## layer of adsorbed N(CH₃)₂ on β-Mo₂N(001) with mixed Mo/N termination, slab cell with a surface area of 1.08 nm²
r2SCAN+rVV10//rev-vdW-DF2 results
remark: not checked against measurements
mean formation energy per adsorbate at 6.5 per nm², referenced to CH₄(g), NH₃(g) and H₂(g): 1.57 eV

## OH on γ-phase TiAl(110) with Al termination, slab cell with a surface area of 1.37 nm²
RPBE//rev-vdW-DF2 results
remark: not checked against measurements; the surface itself rearranges; lies above a mixture of thinner and denser layers in rev-vdW-DF2
ΔE_f per adsorbate at 4.4 nm^-2 vs. H₂O(g) and H₂(g), mean: -0.98 eV
ΔE_f per adsorbate at 6.6 nm^-2 vs. H₂O(g) and H₂(g), mean: -0.97 eV